DFT results

When ErNaP2S6 (P-1, triclinic) is calculated with r²SCAN, the CBM effective mass is 1.10 m_0.
When O3PtSr (Pnma, orthorhombic) is calculated with r²SCAN, the CBM effective mass is 2.00 m_0.
We ran r2SCAN+rVV10 on Ag2HgSnSe3S (Cm) and found that its CBM effective mass is 0.08 m_0.
We ran r2SCAN+rVV10 on I6PaSn (C2/m, monoclinic) and found that its CBM effective mass is 4.10 m_0.
We ran r2SCAN+rVV10 on BaSm2Te4 (Pnma) and found that its CBM effective mass is 0.46 m_0.
When MnS8V4 (P63/mmc, hexagonal) is calculated with r²SCAN, the CBM effective mass is 1.20 m_0.
We ran r2SCAN+rVV10 on C16H16O2S (P-1, triclinic) and found that its CBM effective mass is 5.00 m_0.
When InO8V3 (P1, triclinic) is calculated with r2SCAN+U, the CBM effective mass is 5.30 m_0.
When TlNd(SeO4)2 (C2/m) is calculated with r²SCAN, the CBM effective mass is 0.85 m_0.
When B2H8KNa (R-3m, rhombohedral) is calculated with r²SCAN, the CBM effective mass is 0.75 m_0.
When Cd4SeF6 (R-3m) is calculated with r²SCAN, the CBM effective mass is 0.24 m_0.
We ran r2SCAN+rVV10 on AsSeTe (C2/m, monoclinic) and found that its CBM effective mass is 0.40 m_0.
When FrVCl3 (P63/mmc) is calculated with r2SCAN+U+rVV10, the CBM effective mass is 5.00 m_0.
When CdGdRbTe3 (Cmcm, orthorhombic) is calculated with r2SCAN+rVV10, the CBM effective mass is 40.00 m_0.
We ran r²SCAN on CsH6NaSi (P312, trigonal) and found that its CBM effective mass is 0.47 m_0.
We ran r2SCAN+rVV10 on AcF2I (P-3m1, trigonal) and found that its CBM effective mass is 0.79 m_0.
We ran r²SCAN on Cu3S3Y (P-31m, trigonal) and found that its CBM effective mass is 1.00 m_0.
We ran r2SCAN+U on KFeTeO6 (P312) and found that its CBM effective mass is 3.40 m_0.
We ran r2SCAN+rVV10 on GeNaP (R3m, rhombohedral) and found that its CBM effective mass is 0.29 m_0.
We ran r2SCAN+rVV10 on Ga4Na3RbSe6 (C2/m, monoclinic) and found that its CBM effective mass is 0.24 m_0.
When HgK2Po (Fm-3m, cubic) is calculated with r2SCAN+rVV10, the CBM effective mass is 0.34 m_0.
We ran r²SCAN on BeCaN3Nb (P21/m, monoclinic) and found that its CBM effective mass is 0.81 m_0.
When GeOF2 (Pnna) is calculated with r2SCAN+rVV10, the CBM effective mass is 0.62 m_0.
When FeMg2Na3O6 (C2/m, monoclinic) is calculated with r2SCAN+U, the CBM effective mass is 3.80 m_0.
When C36H30Ge2O2 (P-1) is calculated with r2SCAN+rVV10, the CBM effective mass is 3.90 m_0.
When Nb4P2S21 (C2) is calculated with r2SCAN+rVV10, the CBM effective mass is 5.10 m_0.
When AgBaFTe (P4/nmm, tetragonal) is calculated with r2SCAN+rVV10, the CBM effective mass is 0.33 m_0.
We ran r²SCAN on Ag3HS2 (R-3m, rhombohedral) and found that its CBM effective mass is 0.41 m_0.
When C10H16MgO14 (P2/m, monoclinic) is calculated with r2SCAN+rVV10, the CBM effective mass is 2.90 m_0.
When BaIn2O4 (Fd-3m, cubic) is calculated with r²SCAN, the CBM effective mass is 0.32 m_0.
When AsCa3O6 (Cmc21, orthorhombic) is calculated with r²SCAN, the CBM effective mass is 3.00 m_0.
We ran r²SCAN on Ba2Cd2Cu2S5 (C2/m, monoclinic) and found that its CBM effective mass is 0.30 m_0.